Simulation summary

Cl_S in Pt3Rb2S4 (space group Fmmm) was studied in DFT-HSE06, where its (+/0) thermodynamic transition level above the valence band edge equals 1.35 eV, its (+/0) thermodynamic transition level below the conduction band edge equals 1.02 eV, its (0/-) thermodynamic transition level above the valence band edge equals 1.61 eV and its (0/-) thermodynamic transition level below the conduction band edge equals 0.76 eV.

Ba_Cs in CsSbPo2 (space group P21/c) was studied in DD-RSH-CAM, where its (+/0) thermodynamic transition level above the valence band edge equals 0.84 eV and its (+/0) thermodynamic transition level below the conduction band edge equals 0.00 eV.

N_O in hafnium pyrovanadate (space group Pa-3) (site 4b, x/a = 0.5, y/b = 0.5, z/c = 0.5) was studied in DFT-HSE06, where its (+/0) thermodynamic transition level above the valence band edge equals 1.50 eV, its (+/0) thermodynamic transition level below the conduction band edge equals 2.64 eV, its (0/-) thermodynamic transition level above the valence band edge equals 1.89 eV and its (0/-) thermodynamic transition level below the conduction band edge equals 2.26 eV.

Within DD-RSH-CAM, La on Ca's site in CaZn(CO3)2 (space group R-3) is found to have a (+/-) thermodynamic transition level above the valence band edge of 7.25 eV and a (+/-) thermodynamic transition level below the conduction band edge of 1.72 eV.

Within r2SCAN with HSE06 band edges, Pd on Zn's site in ZnPdF6 (space group R-3) (remark: further charges may be stable) is found to have a (2+/+) thermodynamic transition level above the valence band edge of 1.00 eV, a (2+/+) thermodynamic transition level below the conduction band edge of 2.87 eV, a (+/0) thermodynamic transition level above the valence band edge of 1.85 eV and a (+/0) thermodynamic transition level below the conduction band edge of 2.02 eV.

Si_P in MgP2 (space group P43212) (site 8b, x/a = 0.2, y/b = 0.72, z/c = 0.44) was studied in DD-RSH-CAM, where its (+/0) thermodynamic transition level above the valence band edge equals 0.58 eV, its (+/0) thermodynamic transition level below the conduction band edge equals 1.83 eV, its (0/-) thermodynamic transition level above the valence band edge equals 1.36 eV and its (0/-) thermodynamic transition level below the conduction band edge equals 1.06 eV.

V_La in BiLa3O6 (space group R-3) was studied in r2SCAN with HSE06 band edges (remark: further charges may be stable), where its (2-/3-) thermodynamic transition level above the valence band edge equals 1.14 eV and its (2-/3-) thermodynamic transition level below the conduction band edge equals 2.74 eV.

Within DD-RSH-CAM, F_S in hexagonal zinc sulfide is found to have a (+/-) thermodynamic transition level above the valence band edge of 3.11 eV and a (+/-) thermodynamic transition level below the conduction band edge of 1.05 eV.